Calculated properties

| formula | space group | system | functional | remark | result |
|---|---|---|---|---|---|
| La6PSb5 | C2/m | - | HSE06 hybrid DFT | doubtful: it includes the strain energy of another functional's geometry | ΔEf -1.55 eV per atom |
| Mg2CuInSe4 | Cm | neutral Se vacancy (next to 1 In and 3 Mg), 32-atom cell, from the pure elements | SevenNet-0 (machine-learned potential) | - | E_f 3.40 eV |